RbCaH2F in P4/mmm was studied in WC, where its calculated Eg (direct) equals 2.823 eV.
SnGa₆ZnN₈ in P-42m, No. 111 (in the unit cell of ZnAl₆SnN₈) was studied in HISS, where its calculated Eg (direct) equals 3.235 eV.
Sb₄O₂S₂TeSe in Cm, No. 8 (under uniaxial strain of -1% in the [010] direction) was studied in DD-RSH-CAM, where its calculated Eg (direct) equals 1.223 eV.
Within HISS, MgSeO₄ (magnesium selenate) in I-4, No. 82 is found to have a calculated Eg (direct) of 7.552 eV.
CdNaCsS₂ in I-4m2, No. 119 was studied in BLYP, where its calculated Eg (direct) equals 1.549 eV.
Within r2SCANh, InNaCs₂Br₄ in P2/m, No. 10 is found to have a calculated Eg (direct) of 3.813 eV.
Within HSE06 hybrid DFT, CdLiKS₂ in P2/c, No. 13 is found to have a calculated Eg (direct) of 3.025 eV.
ordered ZnSnAs₁.₅Sb₀.₅ in C2, No. 5 (-2.4% (001) biaxial strain, out-of-plane dimension fixed) was studied in HISS, where its calculated Eg (direct) equals 1.038 eV, its E_strained − E_unstrained equals 14.96 meV atom⁻¹ and its mean in-plane stress σ∥ (positive = tensile) equals -3.970 GPa.
MgCaS₂ in P4/mmm, No. 123 (+3.6% (001) biaxial strain, out-of-plane dimension fixed) was studied in HSE06 hybrid DFT, where its calculated Eg (direct) equals 2.905 eV, its E_strained − E_unstrained equals 24.40 meV atom⁻¹ and its mean in-plane stress σ∥ (positive = tensile) equals 4.862 GPa.
Within DFT-LDA, AlSc₄YN₆ in Pmmm, No. 47 (remark: doubtful: the gap is so narrow that the bands may be crossed or inverted) is found to have a calculated Eg (direct) of 0.071 eV.
GeBi2Te4 in R-3m was studied in HSE06 hybrid DFT, where its calculated Eg (direct) equals 1.035 eV. As measured, it has a band gap of 0.18 eV.
Sr₂GeO₄ (strontium orthogermanate) in I4/mmm, No. 139 (+0.5% isotropic strain within the (001) plane) was studied in vdW-DF3-opt2, where its calculated Eg (direct) equals 3.158 eV.